At the PBEsol level, FeCuMg2O3Se (space group P4/nmm) (remark: doubtful: a reported test of magnetic order or of stability may not show what is said of it) shows a net magnetization of 0.44 Bohr magnetons per atom.
At the HSE06 level, CrMg2CaSe4 (space group Fmmm) (remark: not the ground state) shows a net magnetization of 0.00 Bohr magnetons per atom.
At the PBEsol level, Cu2Ag2EuLaGe4 (space group C222) shows a net magnetization of 0.68 Bohr magnetons per atom.
At the HSE06 level, HfVSe3Te (space group Pm) shows a net magnetization of 0.24 Bohr magnetons per atom.
According to PBE+U, FeMnGeO4 (space group Imma) has a net magnetization of 0.00 Bohr magnetons per atom.
Experimentally, AlCoMn2 (F-43m) has a saturation moment per atom of 0.5 μB (inverse Heusler). At the N12 level, AlCoMn2 (space group F-43m) (remark: doubtful) shows a net magnetization of 0.50 Bohr magnetons per atom.
At the r2SCAN level, Ni5Si (space group C2/m) (on the lattice of Cu5Si) shows a net magnetization of 0.34 Bohr magnetons per atom.
According to r2SCAN+D3(BJ), VNbI6 (space group P-31m) (+0.75% uniaxial strain along [11-20]) has a net magnetization of 0.25 Bohr magnetons per atom.
According to LDA, UGeSe (space group I4/mmm) (+1% uniaxial strain along [001]) has a net magnetization of 0.59 Bohr magnetons per atom.
According to BEEF-vdW, Ni4PdPt2 (space group C2/m) (spins ferromagnetic) has a net magnetization of 0.53 Bohr magnetons per atom.
According to PBEsol, SnCo7FeTa3 (space group R3m) (at 12 GPa) has a net magnetization of 0.30 Bohr magnetons per atom.
According to optPBE-vdW, IrAg2PbF8 (space group P2/m) has a net magnetization of 0.08 Bohr magnetons per atom.
At the PBEsol level, CmPd3 (space group Pm-3m) (-1.5% uniaxial strain along [110]) shows a net magnetization of 0.00 Bohr magnetons per atom.
At the BEEF-vdW level, Co4Rh5Zn (space group P4/mmm) (+2% uniaxial strain along [100]) shows a net magnetization of 0.99 Bohr magnetons per atom.
At the rev-vdW-DF2 level, MnGeSe4 (space group P2/m) (spins alternating (010) planes) shows a net magnetization of 0.00 Bohr magnetons per atom.
According to vdW-DF-cx, SnRh2Cr (space group Fm-3m) has a net magnetization of 0.97 Bohr magnetons per atom.